First-principles data

Within DFT-HSE06, the rhombohedral Ti$_{2}$RhNiSb$_{2}$ (11$\bar{2}$0) surface in R3m, rhombohedral (6.3 Å thick layer) is found to have a density of states N(E) averaged over approximately E$_{F}$ ± 0.2 eV of 0.435 states/eV per atom.

Within DFT (LDA), the (100) surface of Ni3Sb in I4/mmm (7.3 Å film) is found to have a density of states N(E) averaged over approximately E$_{F}$ ± 0.2 eV of 1.373 states/eV per atom.

Within DFT-HSE06, the tetragonal FePt$_{2}$Zn (110) surface in P4/mmm, tetragonal (5.9 Å thick layer) is found to have a density of states N(E) averaged over approximately E$_{F}$ ± 0.2 eV of 0.232 states/eV per atom, a spin polarization near the Fermi level of -13.34 % and a highest spin moment of any atom of 3.546 μ_B.

Within DFT-HSE06, tetragonal Mg$_{2}$Rh$_{2}$Si in P4/mbm, tetragonal is found to have a density of states N(E) averaged over approximately E$_{F}$ ± 0.2 eV of 0.344 states/eV per atom.

Within DFT-r2SCAN, the cubic RuFeIrSi (110) surface in F$\bar{4}$3m, cubic (6.2 Å thick layer) is found to have a density of states N(E) averaged over approximately E$_{F}$ ± 0.2 eV of 0.549 states/eV per atom, a spin polarization near the Fermi level of 13.89 % and a highest spin moment of any atom of 3.424 μ_B.

rhombohedral chrome carbide in R$\bar{3}$c, rhombohedral was studied in SG4, where its density of states N(E) averaged over approximately E$_{F}$ ± 0.2 eV equals 1.162 states/eV per atom.

Within DFT (LDA), tetragonal RhPt in P4/nmm, tetragonal is found to have a density of states N(E) averaged over approximately E$_{F}$ ± 0.2 eV of 1.577 states/eV per atom and a ⟨v$_{F}$⟩ of 3.535 10⁵ m/s.

Within DFT-HSE06, the tetragonal CrPt$_{5}$ (101) surface in P4/mmm, tetragonal (10.6 Å thick layer) is found to have a density of states N(E) averaged over approximately E$_{F}$ ± 0.2 eV of 0.597 states/eV per atom, a spin polarization near the Fermi level of 33.93 % and a highest spin moment of any atom of 3.550 μ_B.

the tetragonal V$_{4}$N$_{3}$ (100) surface in I4/mmm, tetragonal (10.1 Å thick layer) was studied in DFT-PBEsol, where its density of states N(E) averaged over approximately E$_{F}$ ± 0.2 eV equals 0.731 states/eV per atom.

the rhombohedral MgCu$_{5}$ (10$\bar{1}$0) surface in R32, rhombohedral (7.8 Å thick layer) was studied in BEEF-vdW, where its density of states N(E) averaged over approximately E$_{F}$ ± 0.2 eV equals 0.331 states/eV per atom.

the monoclinic Ni$_{3}$AgSn$_{3}$ (010) surface in Cm, monoclinic (6.1 Å thick layer) was studied in HISS, where its density of states N(E) averaged over approximately E$_{F}$ ± 0.2 eV equals 0.351 states/eV per atom.

Within optB86b-vdW, Ru2NiAl2 in I4mm is found to have a density of states N(E) averaged over approximately E$_{F}$ ± 0.2 eV of 1.094 states/eV per atom.